Simulation summary

Calculations on the gas-phase reaction MgCl(OEt) → MgCl + OEt with CCSD(T)//PBE0-D3(BJ) (remark: not checked against measurements) yield a bond dissociation enthalpy at 298 K of 400.9 kJ/mol.
With HSE06 ΔSCF on r²SCAN+rVV10 geometries, we obtain for an F atom (in a molecule with no bond to the surface; bonded to H; accepting an H bond from O, donating an H bond to O) of intact adsorbed HF on amorphous SiO2 with 4.1 OH per nm² (coverage 0.69 per nm²) (remark: not checked against measurements; one small patch, and a learned potential made the glass; the surface is metastable, as it has a lower form) a core-level F 1s binding-energy shift (relative to F bonded to H in gaseous HF) of -1.69 eV.